{"formula": "La7PmBi7IO32", "sg": "P1", "xc": "r2SCAN", "modulus of rigidity [GPa]": 41, "E [GPa]": 110}
{"formula": "ZrMo3O8", "sg": "P-3m1", "xc": "r2SCAN", "modulus of rigidity [GPa]": 109, "E [GPa]": 279}
{"formula": "UNi₄As₂", "sg": "P4₂/mnm", "xc": "r2SCAN", "modulus of rigidity [GPa]": 51, "E [GPa]": 138}
{"formula": "Rh5AsP2", "sg": "I4/mmm", "xc": "r2SCAN", "modulus of rigidity [GPa]": 57, "E [GPa]": 153}
{"formula": "Cu₂₁Mn₃Si₃O₁₂(PO₄)₅", "sg": "P1", "xc": "r2SCAN", "modulus of rigidity [GPa]": 23, "E [GPa]": 62}
{"formula": "TlLuZnS₃", "sg": "Cmcm", "xc": "r2SCAN", "modulus of rigidity [GPa]": 16, "E [GPa]": 41}
{"formula": "BaCo₁₀As₆", "sg": "Pnma", "xc": "r2SCAN", "modulus of rigidity [GPa]": 54, "E [GPa]": 141}
{"formula": "Ti₂CrCo₃Sb₃", "sg": "Imm2", "xc": "PBEsol", "modulus of rigidity [GPa]": 74, "E [GPa]": 191}
{"formula": "trilithium tantalate", "sg": "C2/m", "xc": "r2SCAN", "modulus of rigidity [GPa]": 58, "E [GPa]": 145}
{"formula": "froodite (PdBi₂)", "xc": "r2SCAN", "modulus of rigidity [GPa]": 20, "E [GPa]": 54}
{"formula": "MoHg7As6P7", "sg": "R3", "xc": "r2SCAN+rVV10", "modulus of rigidity [GPa]": 10, "E [GPa]": 27}
{"formula": "Li₁₁Ti₅O₁₆", "sg": "P-1", "xc": "r2SCAN", "modulus of rigidity [GPa]": 77, "E [GPa]": 190}
{"formula": "Rh₄PtCu₄Zn₇Ge₂", "sg": "P4/mmm", "xc": "r2SCAN", "modulus of rigidity [GPa]": 53, "E [GPa]": 143}
{"formula": "LiMgVO₄", "sg": "I-4", "xc": "r2SCAN+U", "modulus of rigidity [GPa]": 28, "E [GPa]": 71}
{"formula": "Na₂TaW₅N₈", "sg": "Pmmn", "xc": "r2SCAN", "modulus of rigidity [GPa]": 166, "E [GPa]": 408}
{"formula": "Sr₈Ca₇PdO₁₆", "sg": "P-1", "xc": "r2SCAN", "modulus of rigidity [GPa]": 60, "E [GPa]": 149}
{"formula": "praseodymium oxide iodide", "sg": "P4/nmm", "xc": "r2SCAN", "modulus of rigidity [GPa]": 17, "E [GPa]": 42}
{"formula": "NaRhRuO₄", "sg": "Pnma", "xc": "r2SCAN", "modulus of rigidity [GPa]": 74, "E [GPa]": 195}
{"formula": "Mn₅Co₆Si", "sg": "Immm", "xc": "r2SCAN", "modulus of rigidity [GPa]": 129, "E [GPa]": 322}
{"formula": "W₅Os₂Ir₅", "sg": "P2/m", "xc": "r2SCAN", "modulus of rigidity [GPa]": 209, "E [GPa]": 527}
{"formula": "NaCuS₂", "sg": "C2/m", "xc": "r2SCAN", "modulus of rigidity [GPa]": 13, "E [GPa]": 35}
{"formula": "CoNi₂OsRh₂IrPt₃", "sg": "P4mm", "xc": "r2SCAN", "modulus of rigidity [GPa]": 132, "E [GPa]": 339}
{"formula": "Nb2CoAl3", "sg": "R-3m", "xc": "r2SCAN", "modulus of rigidity [GPa]": 115, "E [GPa]": 280}
{"formula": "V5S8", "sg": "C2/m", "xc": "r2SCAN", "modulus of rigidity [GPa]": 51, "E [GPa]": 124}
{"formula": "magnesium difluoride", "sg": "I4₁/amd", "xc": "PBEsol", "modulus of rigidity [GPa]": 31, "E [GPa]": 82, "observed": "MgF2 (P42/mnm): Young's modulus 114 GPa (polycrystal, hot-pressed); MgF2 (rutile, P42/mnm): shear modulus 54.31 GPa (single crystal, 298 K, Hill average from single-crystal constants, ultrasonic pulse)"}
{"formula": "lithium indium disulfide", "sg": "I4₁/amd", "xc": "r2SCAN", "modulus of rigidity [GPa]": 37, "E [GPa]": 91}
{"formula": "LuHf₂IrGeAs", "sg": "Pmmn", "xc": "r2SCAN", "modulus of rigidity [GPa]": 65, "E [GPa]": 168}
{"formula": "neodymium sulfoiodide", "sg": "Pca2₁", "xc": "r2SCAN+rVV10", "modulus of rigidity [GPa]": 20, "E [GPa]": 53}
{"formula": "CePmN₂", "sg": "R-3m", "xc": "r2SCAN", "modulus of rigidity [GPa]": 92, "E [GPa]": 226}
{"formula": "BaCd₄Al₁₂Se₉S₁₂", "sg": "Fmm2", "xc": "r2SCAN", "modulus of rigidity [GPa]": 19, "E [GPa]": 48}
{"formula": "Pb(CO₃)₂", "sg": "P2₁/c", "xc": "r2SCAN", "modulus of rigidity [GPa]": 24, "E [GPa]": 60}
{"formula": "Y₂Ni₃Ga", "sg": "R-3m", "xc": "r2SCAN", "modulus of rigidity [GPa]": 49, "E [GPa]": 128}